| formula | symmetry | theory | remark | result | experiment |
|---|---|---|---|---|---|
| Se2Si | I-43m, no. 217 | DFT (r2SCAN) | - | bulk modulus 18 GPa | - |
| C3Sc2Ti2 | C2/m, no. 12 | DFT (r2SCAN) | the magnetic order is undecided | net magnetic moment 0.1 μB per atom | - |
| Be27PoS26 | F-43m, no. 216 | G0W0 with spin-orbit coupling | - | computed band gap 3.6 eV | - |
| Ca5Ga6O14 | Cm | DFT (r2SCAN) | - | net magnetic moment 0.0 μB per atom | - |
| Cs2CuGaLi2Se4(010) surface | C222, no. 21 | DFT (r2SCAN) | - | surface energy 0.3 J/m² | - |
| BaPa2Re2N8 | Pmma | r²SCAN+rVV10 | - | density 9.04 g/cm³; cohesive energy 6.44 eV/atom; states at Fermi level 0.26 per eV per atom | - |
| Te2Th | P-3m1, no. 164 | r²SCAN+D4 | - | exfoliation energy 12.2 meV/Å² | - |
| AlGaIn2P4 | Pc, no. 7 | hybrid DFT (HSE06) | - | computed band gap 2.3 eV | Al0.25Ga0.25In0.5P (alloy, F-43m): band gap 2.25 eV (disordered alloy, at direct-indirect crossover composition) |
| Al4MnRh2 | R-3m, no. 166 | hybrid DFT (HSE06) | - | computed band gap 0.0 eV | - |
| SSeSn2 | Pmc21, no. 26 | the study of doping limits (r²SCAN+rVV10, against HSE06's band edges) | - | p-type doping limit above the valence-band top -0.56 eV; n-type doping limit below the conduction-band bottom 0.02 eV | - |
| BiNa2NbO6 | R3, no. 146 | DFT (r2SCAN) | - | formation energy -2.0 eV per atom | - |
| SrZn12 | P6/mmm, no. 191 | DFT (r2SCAN) | - | formation energy -0.1 eV per atom | - |